Computed values

| Formula | Case | Functional | Remark | ⁷¹Ga quadrupole coupling C_Q (eQV_zz/h) [MHz] |
|---|---|---|---|---|
| amorphous InGaZnO4 | Ga atom (bonded to 4 O; 3.05 Å from the defect) at interstitial H (charge +1; as a hydroxyl; nearest metals In at 2.4 Å, In at 2.6 Å, Ga at 2.9 Å, In at 3.0 Å and Ga at 3.1 Å) | HSE06 on r2SCAN geometries | such values missed their lab check; a learned potential made the glass | -23.8 |